Calculated properties

reaction AlCl3(py)(g) + e⁻ → AlCl3⁻(g) + C5H5N(g), py: pyridine; PBE0-D3(BJ)//ωB97X-D3(BJ) (remark: not checked against measurements); E_th (thermochemical, 0 K) 0.32 eV
gas-phase dissociative electron attachment e⁻ + Ru(allyl)Br(CO)3 → Ru(allyl)(CO)3⁻ + Br; PBE0-D3(BJ)//ωB97X-D3(BJ) (remark: not checked against measurements); E_th (thermochemical, 0 K) 0.93 eV